Within TASK, C6H8O4 in P1 (at 2 GPa) (remark: doubtful) is found to have an orientationally averaged effective hole mass (harmonic average) of 3.906 m_e.
Sn3Pt2S7Se3 in P3m1 was studied in v2-sregTM, where its orientationally averaged effective hole mass (harmonic average) equals 2.138 m_e.
RbAlS2 in C2/c was studied in DFT-r2SCAN, where its orientationally averaged effective hole mass (harmonic average) equals 1.677 m_e, its median optical transition energy equals 7.829 eV and its relative total energy (Immm phase taken as zero) equals -19.14 meV/atom.
Within LDA+U, CuNCO in Cm (remark: doubtful) is found to have an orientationally averaged effective hole mass (harmonic average) of 3.323 m_e.
Within r²SCAN+rVV10, Pb3Sb2O8 in C2/m is found to have an orientationally averaged effective hole mass (harmonic average) of 1.381 m_e.
Within DFT-PBEsol, La2Zr2O7 pyrochlore (+2.4% biaxial strain in the (111) plane) (remark: doubtful) is found to have an orientationally averaged effective hole mass (harmonic average) of 0.841 m_e.
Within rev-vdW-DF2, Al2Te2S3 in C2/m (remark: doubtful) is found to have an orientationally averaged effective hole mass (harmonic average) of 0.213 m_e.
Within DFT-r2SCAN, GdNbO4 in C2/c (+1% uniaxial strain along [010]) is found to have an orientationally averaged effective hole mass (harmonic average) of 1.659 m_e, a maximum atom-resolved spin moment of 6.934 Bohr magnetons, a strain-induced change in total energy of 0.701 meV/atom and a tension-positive uniaxial stress of 1.757 GPa.
Li4SiGeS6 in P1 was studied in TASK (remark: doubtful), where its orientationally averaged effective hole mass (harmonic average) equals 2.327 m_e.
Ge2HfSiO8 in Pmmm (on the lattice of Ge2TiSiO8) was studied in TPSS, where its orientationally averaged effective hole mass (harmonic average) equals 1.630 m_e.
Within GAM, InGaS3 in P61 (at 3 GPa) is found to have an orientationally averaged effective hole mass (harmonic average) of 1.839 m_e.
Within HSE06+D3(BJ), C6H5FN2 in P-1 (at 6 GPa) (remark: doubtful) is found to have an orientationally averaged effective hole mass (harmonic average) of 3.135 m_e.
AgAlSTe in C2 (C2 order) was studied in mBJ, where its orientationally averaged effective hole mass (harmonic average) equals 0.781 m_e.
LiVSe2 in R3m (+1.5% biaxial strain in the (0001) plane) was studied in DFT-PBEsol, where its orientationally averaged effective hole mass (harmonic average) equals 1.185 m_e, its strain-induced change in total energy equals 3.967 meV/atom and its avg. in-plane stress (+ = tension) equals 2.541 GPa.
As2O3 in R3m was studied in GLLB-SC, where its orientationally averaged effective hole mass (harmonic average) equals 1.501 m_e.
SnBr4 in C2/c (at 8 GPa) was studied in rVV10, where its orientationally averaged effective hole mass (harmonic average) equals 0.481 m_e.
CBrN in I4mm was studied in r²SCAN+D3(BJ) (remark: doubtful), where its orientationally averaged effective hole mass (harmonic average) equals 1.574 m_e.
Within DFT-r2SCAN, ScZrTaO6 in P-31c (on the lattice of ScTiTaO6) is found to have an orientationally averaged effective hole mass (harmonic average) of 1.155 m_e, an arithmetic mean of the Voigt and Reuss shear moduli of 98.51 GPa, an aggregate Young's modulus Y (VRH) of 259.9 GPa, a C11 of 429.7 GPa and a C12 of 243.2 GPa.
ZrSn2S4Se2 in Cm (+2.4% uniaxial strain along [010]) was studied in r²SCAN+D3(BJ), where its orientationally averaged effective hole mass (harmonic average) equals 1.035 m_e, its strain-induced change in total energy equals 4.803 meV/atom and its tension-positive uniaxial stress equals 2.612 GPa.
Within DFT-HSE06, NaAlSiS4 in I-4 (on the lattice of AgAlSiS4) (remark: doubtful) is found to have an orientationally averaged effective hole mass (harmonic average) of 2.419 m_e.
Within DFT-r2SCAN, LiBa4Ta3O12 in Im-3m (remark: doubtful) is found to have an orientationally averaged effective hole mass (harmonic average) of 1.710 m_e.
C4H6O2 in Fdd2 (at 2 GPa) was studied in r²SCAN+D3(BJ) (remark: doubtful), where its orientationally averaged effective hole mass (harmonic average) equals 3.998 m_e.
Li8SnGeO8 in Amm2 (+1.5% shear strain between [010] and [001]) was studied in DFT-PBEsol, where its orientationally averaged effective hole mass (harmonic average) equals 1.501 m_e, its median optical transition energy equals 9.076 eV, its strain-induced change in total energy equals 0.290 meV/atom and its τ_shear equals 0.616 GPa.
Within DFT-r2SCAN, Y4SiO8 in C2/m (remark: doubtful) is found to have an orientationally averaged effective hole mass (harmonic average) of 4.324 m_e.
C8H8N2O2 in C2/c (at 3 GPa) was studied in PBEsol+D3(BJ) (remark: doubtful), where its orientationally averaged effective hole mass (harmonic average) equals 2.500 m_e.
BeZn4Se5 in I-4 (on the lattice of BeCd4Se5) was studied in GLLB-SC, where its orientationally averaged effective hole mass (harmonic average) equals 0.287 m_e.
LaCuF4 in P4/mmm was studied in WC (remark: doubtful), where its orientationally averaged effective hole mass (harmonic average) equals 8.677 m_e.
In6WO12 in R-3 (+3.6% uniaxial strain along [0001]) was studied in DFT-PBEsol, where its orientationally averaged effective hole mass (harmonic average) equals 6.900 m_e, its strain-induced change in total energy equals 8.448 meV/atom and its tension-positive uniaxial stress equals 6.040 GPa.
Within DFT-r2SCAN, ScAgSe2 in P-3m1 (+0.75% biaxial strain in the (10-10) plane) is found to have an orientationally averaged effective hole mass (harmonic average) of 0.304 m_e, a strain-induced change in total energy of 0.790 meV/atom and an avg. in-plane stress (+ = tension) of 0.837 GPa.
chalcopyrite MgGeAs2 was studied in TASK, where its orientationally averaged effective hole mass (harmonic average) equals 0.263 m_e.
ZnInGaSe3Te in P1 (+1.2% uniaxial strain along [100]) was studied in DFT-PBEsol, where its orientationally averaged effective hole mass (harmonic average) equals 0.234 m_e, its strain-induced change in total energy equals 0.377 meV/atom and its tension-positive uniaxial stress equals 0.409 GPa.
Within DFT (LDA), Na2AgPS4 in I-4 is found to have an orientationally averaged effective hole mass (harmonic average) of 0.993 m_e.